(CH3)2NNH2(ads) on nitrogen-terminated ε-TaN(10-11) by rev-vdW-DF2 → change in zero-point energy upon adsorption 0.08 eV, q_Bader(ads) 0.06 e, work-function difference between the surface with and without the adsorbate, one adsorbate per 1.12 nm² -1.28 eV, highest harmonic wavenumber of the adsorbate 3298 1/cm
Al-substituted rutile TiO2 (8-f.u. supercell, 2 Al_Ti, 1 oxygen vacancy), coherent epitaxial (101) film on SnO2, most stable of the arrangements tested, P1 structure by PBEsol (remark: not checked against measurements) → total-energy difference (strained minus stress-free cell) 147.1 meV per formula unit, average in-plane stress σ_avg (> 0 for tension) 11.6 GPa, in-plane film strain due to the basal lattice mismatch (positive if tensile) 4.86 %, film in-plane strain set through cell parameter c (positive in tension) 8.95 %
am-In2O3, In atom (bonded to 6 O at 2.13 to 2.29 Å), pristine, quenched model 2 by HSE06 on r²SCAN geometries (remark: such values missed their lab check, which had only other elements; a learned potential made the glass) → C_Q(¹¹⁵In) -213 MHz
free-standing (110) slab of monoclinic (P21/c) ZrO2 with 8 cation layers, 1 H2O adsorbed on each surface per 39 Å² cell by one-shot HSE06 on r²SCAN+rVV10 orbitals and geometries (remark: not checked against measurements; sensitive to the arrangement of H; the k-mesh can miss a band edge) → E_vac − E_VBM averaged over both surfaces 7.58 eV, electron affinity averaged over both surfaces 2.14 eV, calculated band gap (counting any surface states) 5.44 eV
dissociative electron attachment to gas-phase SiCl2Br yielding SiClBr⁻ + Cl by B2GP-PLYP-D3(BJ)//ωB97X-D3(BJ) (remark: not checked against measurements) → thermodynamic threshold energy at 0 K 1.55 eV
α-aluminium oxide, Ag_Al, defect charge -2, Ag relaxes away from the ideal site by PBEsol → smallest eigenvalue of the on-site force-constant matrix of Ag 4.7 eV/Å², intermediate principal on-site spring constant k_mid of silver 17.8 eV/Å², on-site IFC of Ag (stiffest axis) 17.8 eV/Å²
gaseous Sb2, name: diantimony by binary-encounter-Bethe (BEB) theory on Hartree-Fock orbitals with an ωB97M-V threshold (remark: not checked against measurements) → maximum total EI cross section 11.4 Å², electron energy at the ionization cross section maximum 42 eV
oxygen vacancy with incorporated nitrogen near the interface between amorphous Al2O3 and the amorphous InGaZn4O7 beneath it, 0.1 Å deep in a-Al2O3, measured from interface 1 by HSE06 (remark: one site in one model; a nearby site is lower; a lower state of another sort isn't counted; a lower structure may be missing; includes a wider rearrangement of the stack; not checked against measurements) → binding energy with respect to atomic N (positive = exothermic binding), q = +2 → +2 2.72 eV, binding energy Eb referenced to an isolated N atom, positive for a bound state, for the Fermi level at the middle of the amorphous InGaZn4O7 band gap 2.72 eV
gas-phase dissociative electron attachment e⁻ + SiMe2(SMe) → SiMe(SMe) + CH3⁻ by ωB97M-V//ωB97X-D3(BJ) (remark: not checked against measurements) → thermodynamic threshold energy at 0 K 1.99 eV
the gas-phase dissociative electron attachment e⁻ + RhCl(CO)2 → Rh(CO)2 + Cl⁻ by CCSD(T)//ωB97X-D3(BJ) (remark: not checked against measurements) → thermodynamic threshold energy at 0 K 0.22 eV
a-Ga-Zn-O (cation ratio Ga:Zn = 1:5), O atom (bonded to 4 Zn at 1.92 to 1.97 Å), pristine, quenched model 2 by r2SCAN (remark: such values missed their lab check; a learned potential made the glass; the sign means little, as η is near 1) → ¹⁷O quadrupolar coupling constant C_Q 1.60 MHz, asymmetry parameter of the nuclear quadrupole interaction 0.91
CH4 adsorbed on the clean Cu(111) surface, molecular adsorbate, areal density 1.14 nm⁻² by r²SCAN+rVV10 → deformation energy of the surface 0.00 eV, distortion energy of the adsorbate, E_dist,ads 0.00 eV, adsorbate-surface interaction energy relative to the deformed fragments -0.16 eV, nonlocal vdW term of the adsorption energy -0.11 eV, change in zero-point energy upon adsorption 0.01 eV, highest harmonic vibrational frequency of the adsorbate 3132 1/cm
CuAu-ordered GaAlAs<sub>2</sub> (space group P-4m2), Bi-on-Al substitution, ordered phase of the alloy by r²SCAN with HSE06 band edges (remark: spin-orbit coupling matters here, and is left out) → E(+1/+2) - E_VBM 0.39 eV, E_CBM - E(+1/+2) 1.46 eV, E(0/+1) - E_VBM 0.94 eV, donor ionization energy (0/+1) 0.91 eV
an O vacancy near the interface of amorphous SiO2 on amorphous InGaZnO4 (model 2), 1.8 Å into the amorphous SiO2 from interface 2, total charge +2, reaction: H in the O vacancy + H on a nearby anion → the vacancy + H2 by HSE06 + transition-state theory with a kT/h prefactor (remark: one path at one site in one model; not checked against measurements) → log10(kf/s⁻¹) with zero-point energy correction at 125 °C -6.9, log10(kf/s⁻¹) with zero-point energy correction at 400 °C 1.4, log10(k_reverse [s⁻¹]) at 125 °C, incl. ZPE -1.5, log10(k_reverse [s⁻¹]) at 400 °C, incl. ZPE 4.6
amorphous InGaZnO4 of low density (4.75 g/cm³), Ga atom (bonded to 4 O; 3.95 Å from the defect) at an O vacancy holding two H (charge 0; as two H on metals; the missing O was bonded to 1 In, 1 Ga and 1 Zn; nearest metals Ga at 2.0 Å, Zn at 2.2 Å, In at 2.2 Å, Ga at 3.0 Å and Zn at 3.7 Å) by HSE06 on r²SCAN geometries (remark: such values missed their lab check; a learned potential made the glass; the sign means little, as η is near 1) → ⁷¹Ga quadrupolar coupling constant C_Q 9.7 MHz
zinc-blende indium monophosphide, v_P, M_tot = 1 μ_B at q = +2, M_tot = 0 μ_B at q = +1 by DD-r²SCAN (remark: one charge is never the lowest (negative U); one vibration describes it poorly; from an extrapolated curve; such values missed their lab check) → Huang–Rhys factor S for relaxation in charge state +2 from the geometry of charge state +1 100